## BaAg2As2 (I4/mmm)
r2SCAN results
net moment: 0.00 μB per atom

## Bi₁₅Ni₂₆S₁₆ (Pm)
r2SCAN+rVV10 results
remark: the magnetic order is undecided
net moment: 0.00 μB per atom

## AsGaSeSi (P6̄m2)
HSE06+D3 results
net moment: 0.00 μB per atom

## CsKSn2O3 (R32)
r2SCAN results
net moment: 0.00 μB per atom

## La₂N₉ReSrW₂ (P3c1)
r2SCAN results
net moment: 0.00 μB per atom

## B₃InNbTi (P3̄m1)
r2SCAN results
net moment: 0.00 μB per atom

## Cr₆CsTe₈ (P3̄)
PBEsol results
remark: the magnetic order is undecided
net moment: 0.00 μB per atom

## AlHf₄N₈Ta₂ (I4/mmm)
r2SCAN results
net moment: 0.00 μB per atom

## Cu4O4N (P-1)
r2SCAN+U+rVV10 results
net moment: 0.00 μB per atom

## AuBi₄Mn (P2₁/c)
r2SCAN results
remark: the magnetic order is undecided
net moment: 0.61 μB per atom

## bismuth silicon oxide (I23)
r2SCAN results
net moment: 0.00 μB per atom

## cadmium titanate (P6₃/mmc)
HSEsol results
net moment: 0.00 μB per atom

## La₂OTe₂ (P2₁/c)
r2SCAN results
net moment: 0.00 μB per atom

## cubic calcium metatantalate
r2SCANh results
net moment: 0.00 μB per atom

## AlLuPt (Pnma)
r2SCAN results
net moment: 0.00 μB per atom

## LuSc7RuPd5CuAu (P4/nmm)
r2SCAN results
net moment: 0.00 μB per atom

## AuO₂Rb (Cmcm)
r2SCAN results
net moment: 0.00 μB per atom

## NaO₄ScSn (Pmc2₁)
r2SCAN results
net moment: 0.00 μB per atom

## Ba2Y2O5 (C2/m)
r2SCAN results
net moment: 0.00 μB per atom

## Cu3Au-type Cu₃Pt
r2SCAN results
net moment: 0.00 μB per atom

## AgCa₄Te₅ (I4/m)
r2SCAN results
net moment: 0.00 μB per atom

## B₄₈Li₉Na₂Ti₁₉W (P6mm)
r2SCAN results
net moment: 0.00 μB per atom

## silver indium telluride (I4̄2d)
r2SCAN results
net moment: 0.00 μB per atom

## Co₃Ga₄Sc₉ (Pm3̄m)
r2SCAN results
net moment: 0.09 μB per atom